Calculated properties

| Compound | Symmetry | Case | Functional | Remark | Defect formation energy [eV] |
|---|---|---|---|---|---|
| TaCoW2 | F-43m | neutral Ta vacancy, 32-atom cell, from the pure elements | PET-OMat-S (machine-learned potential) | not the ground state | 2.73 |
| HfPtSi | Pnma | neutral Pt vacancy, 24-atom cell, from the pure elements | PW91 | doubtful: it includes the strain energy of another functional's geometry | 2.72 |